Formula; Symmetry; System; Functional; Result
NiAs-type PtSn; No. 194; -; MS2; "density of states within about 0.2 eV of the Fermi level 0.364 states/eV per atom; mean Fermi velocity 9.771 10⁵ m/s"
monoclinic Fe2Rh3Pt2; No. 12; in the Ir2Rh3Pt2 lattice; r2SCAN meta-GGA; "density of states within about 0.2 eV of the Fermi level 0.894 states/eV per atom; spin polarisation near the Fermi level -4.63 %; largest spin moment on one atom 3.459 μB"